Calculated properties

r²SCAN+rVV10 run on Fm-3m Al(110) on R-3m TlSbTe2(10-14) (remark: this method failed a lab check: work of separation) finished: work of separation = 0.840 J/m^2